First-principles data

HSE run on NbTa4Mo4 [Imm2, #44] finished: DOS near E_F (about ±0.4 eV) = 0.639 states/eV per atom, formation energy referenced to the I4/mmm phases of NbMo8 and NbTa8 = -148.2 meV/atom
GGA-PBEsol run on LiLaGe2 [Pnma], neutral Ge vacancy (4-fold site), 32-atom cell finished: DOS near E_F (about ±0.4 eV) = 0.331 states/eV per atom
DFT-LDA run on V6RuPd [Pm-3, #200], neutral Pd vacancy (Vac_Pd), supercell size: 32 atoms finished: DOS near E_F (about ±0.4 eV) = 1.099 states/eV per atom
r²SCAN run on SrAg3Ga2 [P6/mmm, #191] finished: DOS near E_F (about ±0.4 eV) = 0.433 states/eV per atom
r²SCAN run on ScPt3Ga3 [R-3, #148], neutral Pt self-interstitial (Pt_i), supercell size: 28 atoms finished: DOS near E_F (about ±0.4 eV) = 0.333 states/eV per atom
HSE run on ordered Zr1.25Ti0.75N [Pmm2, #25], neutral O at an interstitial site (O_i), supercell size: 36 atoms finished: DOS near E_F (about ±0.4 eV) = 0.359 states/eV per atom
GGA-PBEsol run on Ba2MgAu6Si [R-3m, #166], Ag substitutional on Au (AgAu), 1 out of 18 finished: DOS near E_F (about ±0.4 eV) = 0.419 states/eV per atom
vdW-DF2 run on Sc5Co2Te [Fmmm, #69] finished: DOS near E_F (about ±0.4 eV) = 1.036 states/eV per atom
HSE run on AuAg2In [P4/mmm, #123], Hg substitutional on In (HgIn), 1 out of 8 finished: DOS near E_F (about ±0.4 eV) = 0.276 states/eV per atom
LDA (VWN) run on TiWCu [P4/nmm, #129] finished: DOS near E_F (about ±0.4 eV) = 0.568 states/eV per atom
r²SCAN+D3(BJ) run on Ti3SiO [Cmcm] finished: DOS near E_F (about ±0.4 eV) = 0.453 states/eV per atom
PBEsol+D3(BJ) run on Ga6AlSn [P4/mmm, #123], neutral Ga-on-Sn antisite (GaSn), supercell size: 32 atoms finished: DOS near E_F (about ±0.4 eV) = 0.481 states/eV per atom
GGA-PBEsol run on Y3Pt2Au3 [P31m] finished: DOS near E_F (about ±0.4 eV) = 0.559 states/eV per atom
r²SCAN run on B2 IrAl [Pm-3m] finished: DOS near E_F (about ±0.4 eV) = 0.335 states/eV per atom
r²SCAN run on MgY2CoC [P4/mmm, #123], Pd substitutional on Co (PdCo), 25% Pd-doped finished: DOS near E_F (about ±0.4 eV) = 0.598 states/eV per atom
optB86b-vdW run on ScHfPtPd [F-43m, #216], neutral Pd vacancy (VPd), supercell size: 32 atoms finished: DOS near E_F (about ±0.4 eV) = 0.870 states/eV per atom
r²SCAN run on Mo3RuCo2Si3 [P3m1], Ni substituting for Si (next to 3 Co, 3 Mo, 1 Ru and 3 Si), 1 in 12 finished: DOS near E_F (about ±0.4 eV) = 0.650 states/eV per atom
OFR2 run on Sc2Sn3Bi [I41/amd, #141], Sb substitutional on Sn (SbSn) (next to 2 Bi, 6 Sc and 4 Sn), 1 out of 12 finished: DOS near E_F (about ±0.4 eV) = 0.457 states/eV per atom
GGA-PBEsol run on SrAg2Si2 [I4/mmm, #139], Y substitutional on Sr (YSr), 1 out of 5 finished: DOS near E_F (about ±0.4 eV) = 0.296 states/eV per atom
AM05 run on InCoTiSe3 [P21/m, #11], neutral In self-interstitial (In_i), supercell size: 36 atoms finished: DOS near E_F (about ±0.4 eV) = 0.548 states/eV per atom, spin polarization around the Fermi energy = -21.93 %, cell spin magnetic moment = 5.233 μ_B, largest atomic spin magnetic moment = 1.000 μ_B
rev-vdW-DF2 run on BaRh2P2 [I4/mmm, #139], Ir substitutional on Rh (IrRh), 1 out of 10 finished: DOS near E_F (about ±0.4 eV) = 0.661 states/eV per atom
BEEF-vdW run on Ba2IrPt3Ge4 [P-4m2, #115] finished: DOS near E_F (about ±0.4 eV) = 0.576 states/eV per atom
GGA-PBEsol run on YbSi3 [I4/mmm] finished: DOS near E_F (about ±0.4 eV) = 0.731 states/eV per atom
AM05 run on WC-type niobium mononitride, Ru substitutional on Nb (RuNb), 1 out of 18 finished: DOS near E_F (about ±0.4 eV) = 0.185 states/eV per atom